Crystal, Symmetry, Theory, Result
RuRhZnGe, F-43m, r2SCAN, average QTAIM atomic volume of Ru 15.6 Å3; average QTAIM atomic volume of Rh 15.5 Å3; average QTAIM atomic volume of Zn 9.9 Å3; average QTAIM atomic volume of Ge 12.2 Å3
Y₂RuCu₃Ga₄, #115, r2SCAN, average QTAIM atomic volume of Y 15.7 Å3; average QTAIM atomic volume of Ru 20.8 Å3; average QTAIM atomic volume of Cu 16.4 Å3; average QTAIM atomic volume of Ga 17.0 Å3